According to GGA-PBEsol, CaMg2Bi2 (P-3m1) has a theoretical band gap of 0.51 eV.
In the lab, AlCu (C2/m) shows a band gap of 0 eV (metallic, no gap). At the PW91 level, eta2-AlCu shows a theoretical band gap of 0.00 eV.
According to GGA-PBEsol, LaTaO4 (Cmmm) has a theoretical band gap of 2.30 eV.
At the LDA level, WCrO4 (Immm) shows a theoretical band gap of 0.32 eV.
According to HSE06+D3(BJ), ordered Sc0.75Ga0.25N (R-3m) (in the unit cell of Sc3InN4) has a theoretical band gap of 1.64 eV.
Experiment gives HfSe2 (CdI2 type, P-3m1) at ambient pressure a band gap of 1.13 eV (indirect, optical absorption). According to r²SCAN, HfSe2 (P4_2/nmc) (at a pressure of 2 GPa) has a theoretical band gap of 0.47 eV.
At the HSE03 level, HfZr2TiO8 (Pm) (+3% biaxial strain in the (001) plane) shows a theoretical band gap of 4.53 eV.
At the PBE0@PBE level, MgH2MoO5 (P-1) (+1% [001] uniaxial strain) shows a theoretical band gap of 6.57 eV.
At the HSE06@PBE level, BaSr2Sn3O9 (P4/mmm) (biaxial ε_∥ = +3%, (001) plane) shows a theoretical band gap of 2.35 eV.
According to HSE06+D3(BJ), Cd4HgS5 (Imm2) (+1% biaxial strain in the (001) plane) has a theoretical band gap of 1.72 eV.
At the RPBE level, ordered Sn0.25Si0.25Ge0.5 (P3m1) (biaxial ε_∥ = -0.75%, (0001) plane) shows a theoretical band gap of 0.00 eV.
According to HSEsol, Sn4S2TeSe (Pm) has a theoretical band gap of 0.83 eV.
At the r²SCAN level, Sc3AlN4 (P-43m) (+1.5% uniaxial strain along [110], other dimensions held) shows a theoretical band gap of 2.86 eV.
At the PBEsol+D3(BJ) level, In2Ga6Se5S3 (P3m1) (+1.6% uniaxial deformation along [11-20], cell otherwise fixed) shows a theoretical band gap of 0.53 eV.
At the PBE0@PBE level, WMo3O12 (Pm) shows a theoretical band gap of 3.70 eV.
According to rev-vdW-DF2, Ga2B2N3As (Pmm2) (at a pressure of 4 GPa) has a theoretical band gap of 0.93 eV.
In experiments on NaNbO3 (Pm-3m), the optical gap is 3.29 eV (cubic, powder, polymerised gel synthesis, UV-visible absorption). According to GGA-PBE, cubic perovskite NaNbO3 has a theoretical band gap of 1.71 eV.
According to GGA-PBE, a two-dimensional crystal of ordered InSe0.5S0.5 (-1.2% in-plane biaxial strain) has a theoretical band gap of 1.67 eV.
At the GGA-PBE level, HfTi2ZrSi4 (Pmmm) shows a theoretical band gap of 0.00 eV.
According to GW (G0W0 from PBE), Mg3CTe (Pm-3m) (biaxial ε_∥ = +2.4%, (001) plane) has a theoretical band gap of 1.02 eV.
Experimentally, unstrained LiNbO3 (R3c) has an optical gap of 3.78 eV (single crystal, indirect, non-reduced crystal, optical absorption). At the HSE06@PBE level, ferroelectric LiNbO3 (R3c) (-1% uniaxial strain along [11-20]) shows a theoretical band gap of 5.45 eV.
At the GGA-PBE level, RuCoPtSi6 (Imm2) (biaxial ε_∥ = +1.5%, (100) plane) shows a theoretical band gap of 0.00 eV.
At the GGA-PBEsol level, Ir2NiCuAl4 (Cmmm) shows a theoretical band gap of 0.00 eV.
At the GGA-PBE level, Fe5NiO8 (F-43m) shows a theoretical band gap of 0.00 eV.